Within r²SCAN, Zn2SnO4 (P4122) with W on 6.25% of the Sn sites (7.7×10²⁰ cm⁻³) (periodic array of neutral dopants, at the undoped r2SCAN lattice, no spin-orbit coupling) (remark: not checked against measurements; dopant states pin the Fermi level, so the carrier count is an estimate) is found to have a mean energy of the third-lowest majority-spin W d level in the conduction band above the valence band edge of 3.05 eV, a bottom of the third-lowest majority-spin W d level in the conduction band (above the valence band edge) of 2.98 eV, a top of the third-lowest majority-spin W d level in the conduction band (above the valence band edge) of 3.11 eV, a third-lowest majority-spin W-d level occupancy in the conduction band of 0.0 % and a share on W of the third-lowest majority-spin W d level in the conduction band of 70 %.